DFT results

Within r2SCAN, the 4H polytype of SiC containing 10^17 Al dopant atoms/cm³ after growth at 2100 °C with anion share 1 is found to have a log₁₀ of the hole density in cm⁻³ of 16.73, a base-10 logarithm of the compensating charge per cubic centimeter of 13.3 and a supersaturation of the dopant of -2.37 eV.